Within r²SCAN on r²SCAN+rVV10 geometries, a surface Ti atom (bonded to 5 N, and to N of the adsorbate; 0.1 Å below the adsorbate-free surface's top heavy atom; one of 2 alike) beside intact adsorbed N2H4 on pristine TiN (100) facet (surface concentration Γ = 0.86 nm⁻²) (remark: the hole is probably overscreened in this small cell) is found to have a final-state Bader charge of Ti, including the core-hole charge of 1.47 e.